Simulation summary

crystal; space group; system; theory; remark; result; measured
Br3InMg; Pnma; (010) surface plane, 7.8 Å film; PBEsol; -; calculated band gap 2.9 eV; -
Au5MnZn2; Pbam; neutral manganese-on-zinc antisite (Mn(Zn)), 32-atom cell; HSE06; -; "mean density of states in a window of roughly ±0.4 eV centred on EF 0.260 states/eV per atom; near-EF spin polarization -11.01 %; cell spin magnetic moment 22.68 μB; maximum spin magnetic moment on a single atom 4.513 μB"; -
CrTa3; P4/mmm; (110) surface plane, 4.5 Å film; HISS+SOC; -; calculated band gap 0.0 eV; -
CuGa3Ir4La2; P-4m2; neutral lanthanum-on-gallium antisite (La(Ga)) (4-fold site), 30-atom cell; vdW-DF; -; mean density of states in a window of roughly ±0.4 eV centred on EF 0.427 states/eV per atom; -
Bi4Sb2Se3Te6; P3m1; neutral antimony-on-bismuth antisite (Sb(Bi)) (site 2 of 4), 45-atom cell, from the pure elements; MACE-MPA-0+D3(BJ) (machine-learned potential); -; formation enthalpy 0.3 eV; -
Ge4Ir; P3121; manganese substitutional on germanium (Mn(Ge)) (site 1 of 3), 1 in 24; r2SCAN; -; "mean density of states in a window of roughly ±0.4 eV centred on EF 0.240 states/eV per atom; near-EF spin polarization 5.49 %; cell spin magnetic moment 4.112 μB; maximum spin magnetic moment on a single atom 4.115 μB"; -
Ge2RhYZn; I-4m2; neutral vacancy on the zinc sublattice (V(Zn)), 25-atom cell; r²SCAN+D3(BJ)-ATM; -; mean density of states in a window of roughly ±0.4 eV centred on EF 0.495 states/eV per atom; -
inverse Heusler CoGeMn2; -; neutral manganese-on-germanium antisite (Mn(Ge)), 32-atom cell; r²SCAN+rVV10; -; "mean density of states in a window of roughly ±0.4 eV centred on EF 0.812 states/eV per atom; near-EF spin polarization -28.35 %; cell spin magnetic moment 61.19 μB; maximum spin magnetic moment on a single atom 3.164 μB"; -
Cu3Ge2La; P63/mmc; (10-10) surface plane, 10.6 Å film; HSE12; -; electron work function 4.3 eV; -
Sr4SiGeF16; C2/m; -; r2SCAN; -; ΔE_mix vs. C2/m Sr2SiF8 and C2/m Sr2GeF8 1.384 meV atom⁻¹; -
ordered LaP0.2Sb0.8; I4/mmm; (110) surface plane, 12.7 Å film; PBEsol; -; electron work function 3.8 eV; -
Ga4P3Sb; Amm2; As substituting for Sb, 1 in 4; DD-RSH-CAM+SOC; -; "calculated widest DOS gap near the Fermi level EF 1.046 eV; calculated energy gap between occupied and unoccupied states 1.046 eV"; -
BaTiO3; Amm2; -; HSE06; -; "calculated widest DOS gap near the Fermi level EF 3.744 eV; calculated energy gap between occupied and unoccupied states 3.744 eV"; BaTiO3 (tetragonal, P4mm): band gap 3.26 eV (298 K)
S5Se3Sn3Ti; P1; neutral vacancy on the sulfur sublattice (V(S)) (site 3 of 5), 24-atom cell, from the pure elements; optB86b-vdW; doubtful: it includes the strain energy of another functional's geometry; formation enthalpy 1.6 eV; -
antifluorite Mg2Ge; Fm-3m; Ta substituting for Mg, 1 in 32; PBEsol; doubtful: the moment doesn't fit the electron count, so bands are partly filled on this k-mesh; "cell spin magnetic moment 0.778 μB; maximum spin magnetic moment on a single atom 0.269 μB"; -
CaSiZn; P63/mmc; (11-20) surface plane, 6.3 Å film; PBEsol; -; E_surf 1.3 J m-2; -
As2Se3; -; silicon substitutional on arsenic (Si(As)) (6-fold site) in a sheet, 6.25% Si; HSE06; -; "calculated widest DOS gap near the Fermi level EF 0.791 eV; maximum spin magnetic moment on a single atom 0.074 μB"; -
Cl6ReTl2; Fm-3m; cadmium substitutional on thallium (Cd(Tl)), 1 in 8; DD-RSH-CAM; not the ground state; "cell spin magnetic moment 5 μB; maximum spin magnetic moment on a single atom 0.962 μB"; -
Zr2AgIn; P4/mmm; (110) surface, 8.8 Å film; r2SCAN; -; "avg. NN distance rNN 2.973 Å; separation of the film's two opposite outermost atomic planes 7.017 Å; minimum atomic pair distance r_min 2.906 Å"; -
beta-CNb2; P-31m; (10-10) surface plane, 6.2 Å film; PBEsol; -; calculated band gap 0.0 eV; bulk NbC0.5 (alloy, orthorhombic): band gap 0 eV (a metal, no gap)
CaP2N4; Cc; Mo substituting for P (site 2 of 2), 1 in 8; PBEsol; -; cell spin magnetic moment 1 μB; -
AlCaZn3; I4mm; nickel substitutional on zinc (Ni(Zn)) (4-fold site), 1 in 15; r²SCAN+rVV10; -; energy of substitution 0.0 eV; -
GeLu2Te; I-42d; -; PBEsol; -; "C11 41.27 GPa; C12 46.10 GPa; C13 42.98 GPa; C33 55.30 GPa; C44 2.57 GPa"; -
BrCl5Cs2KMo; I4mm; -; r2SCAN; -; cell volume per atom 33 A^3/atom; -
AlInMgTe4; I-4; hafnium substitutional on indium (Hf(In)), 1 in 5; r2SCAN; -; "lattice parameter along the a axis 6.230 Å; lattice parameter c 12.41 Å; doped-site bond distance d_avg, averaged over the 4 nearest neighbours 2.775 Å; relative change in volume per atom 0.333 %"; -
BaLi2SSe3Si; Cm; -; PBEsol; -; mean nearest-neighbor distance dNN(Se) 2.285 Å; -
BaBiO3; R3; phosphorus substitutional on bismuth (P(Bi)) (site 2 of 2), 1 in 8; HSE06; -; energy of substitution -3.3 eV; -
Ga4LaNiRu2; R-3m; (10-10) surface plane, 3.6 Å film; HSE06; -; electron work function 3.7 eV; -
Bi2HgSn2; P-1; (001) surface plane, 17.2 Å film; PBEsol; -; "avg. NN distance rNN 2.974 Å; separation of the film's two opposite outermost atomic planes 16.19 Å; minimum atomic pair distance r_min 2.873 Å"; -
IrOTi3; Cmcm; -; r2SCAN; -; mean density of states in a window of roughly ±0.4 eV centred on EF 0.627 states/eV per atom; -
Zr2PdCu3In2; P-4m2; neutral Zr-on-In antisite, 32-atom cell, from the pure elements; HSE06; doubtful: it includes the strain energy of another functional's geometry; formation enthalpy 1.6 eV; -
Hf3Fe2Ni; P4/mmm; Co substituting for Ni, 1 in 4; r2SCAN; -; "lattice parameter along the a axis 3.117 Å; lattice parameter c 9.494 Å; doped-site bond distance d_avg, averaged over the 8 nearest neighbours 2.726 Å; relative change in volume per atom -0.260 %"; -